1. Mg2GeTe4 (Pnma): r2SCAN+rVV10 principal component of the electric field gradient at the germanium site -0.80 ×10²¹ V/m², asymmetry parameter η of the Ge EFG tensor 0.28, magnitude of the Ge quadrupole coupling constant 3.80 MHz, Ge NQR frequency ν_NQR (highest line) 0.630 MHz
2. barium copper selenide (BaCu₂Se₂) (Fddd, no. 70): r2SCAN meta-GGA principal component of the electric field gradient at the barium site 4.99 ×10²¹ V/m², asymmetry parameter η of the Ba EFG tensor 0.42, magnitude of the Ba quadrupole coupling constant 28.5 MHz, Ba NQR frequency ν_NQR (highest line) 14.7 MHz, principal component of the electric field gradient at the copper site 2.03 ×10²¹ V/m², asymmetry parameter η of the Cu EFG tensor 0.10
3. YNi₂RuGa₄ intermetallic (R3̄m, no. 166): r2SCAN meta-GGA principal component of the electric field gradient at the ruthenium site -2.22 ×10²¹ V/m², asymmetry parameter η of the Ru EFG tensor 0.00, magnitude of the Ru quadrupole coupling constant 24.7 MHz, Ru NQR frequency ν_NQR (highest line) 7.41 MHz
4. ZrI₂Br (Ama2, no. 40): r2SCAN+rVV10 principal component of the electric field gradient at the zirconium site -11.4 ×10²¹ V/m², asymmetry parameter η of the Zr EFG tensor 0.02, magnitude of the Zr quadrupole coupling constant 48.4 MHz, Zr NQR frequency ν_NQR (highest line) 14.5 MHz, principal component of the electric field gradient at the bromine site -10.7 ×10²¹ V/m², asymmetry parameter η of the Br EFG tensor 0.64
5. Tl₂H₂S (C2/m, no. 12): r2SCAN+rVV10 principal component of the electric field gradient at the sulfur site -0.26 ×10²¹ V/m², asymmetry parameter η of the S EFG tensor 0.61, magnitude of the S quadrupole coupling constant 0.434 MHz, S NQR frequency ν_NQR (highest line) 0.230 MHz
6. barium cerium thorium oxide (Ba₂CeThO₆) (P2₁/c, no. 14): r2SCAN meta-GGA principal component of the electric field gradient at the thorium site 8.71 ×10²¹ V/m², asymmetry parameter η of the Th EFG tensor 0.77, magnitude of the Th quadrupole coupling constant 655 MHz, Th NQR frequency ν_NQR (highest line) 180 MHz
7. CdScO(AsO₄) (C2/c, no. 15): r2SCAN meta-GGA principal component of the electric field gradient at the cadmium site -19.6 ×10²¹ V/m², asymmetry parameter η of the Cd EFG tensor 0.63, principal component of the electric field gradient at the scandium site -9.05 ×10²¹ V/m², asymmetry parameter η of the Sc EFG tensor 0.17, magnitude of the Sc quadrupole coupling constant 48.1 MHz, Sc NQR frequency ν_NQR (highest line) 10.3 MHz
8. YSc2Ag3 (P4/mmm): r2SCAN meta-GGA principal component of the electric field gradient at the yttrium site -3.16 ×10²¹ V/m², asymmetry parameter η of the Y EFG tensor 0.00, principal component of the electric field gradient at the scandium site 0.65 ×10²¹ V/m², asymmetry parameter η of the Sc EFG tensor 0.00, magnitude of the Sc quadrupole coupling constant 3.48 MHz, Sc NQR frequency ν_NQR (highest line) 0.745 MHz
9. HfZr₂PdCu₂Al₃ (Amm2, no. 38): r2SCAN meta-GGA principal component of the electric field gradient at the hafnium site -18.1 ×10²¹ V/m², asymmetry parameter η of the Hf EFG tensor 0.29, magnitude of the Hf quadrupole coupling constant 1471 MHz, Hf NQR frequency ν_NQR (highest line) 313 MHz, principal component of the electric field gradient at the zirconium site -7.35 ×10²¹ V/m², asymmetry parameter η of the Zr EFG tensor 0.44
10. UH₂Cl₂ (R3̄m, no. 166): r2SCAN+rVV10 principal component of the electric field gradient at the hydrogen site -0.59 ×10²¹ V/m², asymmetry parameter η of the H EFG tensor 0.04, magnitude of the H quadrupole coupling constant 0.041 MHz, H NQR frequency ν_NQR (highest line) 0.031 MHz, principal component of the electric field gradient at the chlorine site 1.20 ×10²¹ V/m², asymmetry parameter η of the Cl EFG tensor 0.23
11. Ca₆RhPt intermetallic (Amm2, no. 38): r2SCAN+rVV10 principal component of the electric field gradient at the rhodium site 2.24 ×10²¹ V/m², asymmetry parameter η of the Rh EFG tensor 0.13
12. YScMg₃ intermetallic (P1̄, no. 2): r2SCAN meta-GGA principal component of the electric field gradient at the yttrium site -2.54 ×10²¹ V/m², asymmetry parameter η of the Y EFG tensor 0.57, principal component of the electric field gradient at the scandium site -0.51 ×10²¹ V/m², asymmetry parameter η of the Sc EFG tensor 0.68, magnitude of the Sc quadrupole coupling constant 2.73 MHz, Sc NQR frequency ν_NQR (highest line) 0.556 MHz
13. NbMn₂ intermetallic (Fd3̄m, no. 227): r2SCAN meta-GGA principal component of the electric field gradient at the niobium site 1.13 ×10²¹ V/m², asymmetry parameter η of the Nb EFG tensor 0.39, magnitude of the Nb quadrupole coupling constant 8.78 MHz, Nb NQR frequency ν_NQR (highest line) 1.45 MHz, principal component of the electric field gradient at the manganese site 0.20 ×10²¹ V/m², asymmetry parameter η of the Mn EFG tensor 0.73
14. Ca3Au4Al4 (Immm): r2SCAN meta-GGA principal component of the electric field gradient at the aluminum site 1.03 ×10²¹ V/m², asymmetry parameter η of the Al EFG tensor 0.79, magnitude of the Al quadrupole coupling constant 3.66 MHz, Al NQR frequency ν_NQR (highest line) 1.00 MHz
15. Rh₃PtGa intermetallic (C2/c, no. 15): r2SCAN meta-GGA principal component of the electric field gradient at the gallium site -1.77 ×10²¹ V/m², asymmetry parameter η of the Ga EFG tensor 0.76, magnitude of the Ga quadrupole coupling constant 7.32 MHz, Ga NQR frequency ν_NQR (highest line) 4.00 MHz
16. calcium zinc phosphide (Ca₂ZnP₂) (P6₃/mmc, no. 194): r2SCAN meta-GGA principal component of the electric field gradient at the calcium site 1.45 ×10²¹ V/m², asymmetry parameter η of the Ca EFG tensor 0.00, magnitude of the Ca quadrupole coupling constant 1.43 MHz, Ca NQR frequency ν_NQR (highest line) 0.306 MHz, principal component of the electric field gradient at the zinc site 9.84 ×10²¹ V/m², asymmetry parameter η of the Zn EFG tensor 0.00
17. Mn5GeB2 (I4/mcm): r2SCAN meta-GGA principal component of the electric field gradient at the germanium site 3.79 ×10²¹ V/m², asymmetry parameter η of the Ge EFG tensor 0.00, magnitude of the Ge quadrupole coupling constant 18.0 MHz, Ge NQR frequency ν_NQR (highest line) 2.99 MHz, principal component of the electric field gradient at the boron site 0.36 ×10²¹ V/m², asymmetry parameter η of the B EFG tensor 0.30
18. X2-Y2SiO5 (C2/c): r2SCAN meta-GGA principal component of the electric field gradient at the silicon site 1.32 ×10²¹ V/m², asymmetry parameter η of the Si EFG tensor 0.97
19. C12H20N2OSi (P21): r2SCAN+rVV10 principal component of the electric field gradient at the silicon site 4.52 ×10²¹ V/m², asymmetry parameter η of the Si EFG tensor 0.16, principal component of the electric field gradient at the oxygen site 16.3 ×10²¹ V/m², asymmetry parameter η of the O EFG tensor 0.42, magnitude of the O quadrupole coupling constant 10.1 MHz, O NQR frequency ν_NQR (highest line) 2.93 MHz
20. FrPt2S3 (R-3m): r2SCAN+rVV10 principal component of the electric field gradient at the francium site -21.6 ×10²¹ V/m², asymmetry parameter η of the Fr EFG tensor 0.00, principal component of the electric field gradient at the sulfur site -6.20 ×10²¹ V/m², asymmetry parameter η of the S EFG tensor 0.43, magnitude of the S quadrupole coupling constant 10.4 MHz, S NQR frequency ν_NQR (highest line) 5.37 MHz
21. SrZnPF (P4/nmm, no. 129): r2SCAN meta-GGA principal component of the electric field gradient at the strontium site 1.35 ×10²¹ V/m², asymmetry parameter η of the Sr EFG tensor 0.00, magnitude of the Sr quadrupole coupling constant 9.97 MHz, Sr NQR frequency ν_NQR (highest line) 1.66 MHz, principal component of the electric field gradient at the zinc site -0.57 ×10²¹ V/m², asymmetry parameter η of the Zn EFG tensor 0.00
22. Li3ReH6 (Cmc21): r2SCAN meta-GGA principal component of the electric field gradient at the rhenium site 16.4 ×10²¹ V/m², asymmetry parameter η of the Re EFG tensor 0.67, magnitude of the Re quadrupole coupling constant 767 MHz, Re NQR frequency ν_NQR (highest line) 215 MHz
23. La₆RhGe₂S₁₄ (P1, no. 1): r2SCAN meta-GGA principal component of the electric field gradient at the rhodium site -4.10 ×10²¹ V/m², asymmetry parameter η of the Rh EFG tensor 0.34
24. Ca₃Ga₂Si₃O₁₂ garnet: r2SCAN meta-GGA principal component of the electric field gradient at the calcium site -3.49 ×10²¹ V/m², asymmetry parameter η of the Ca EFG tensor 0.19, magnitude of the Ca quadrupole coupling constant 3.45 MHz, Ca NQR frequency ν_NQR (highest line) 0.736 MHz, principal component of the electric field gradient at the gallium site 2.64 ×10²¹ V/m², asymmetry parameter η of the Ga EFG tensor 0.00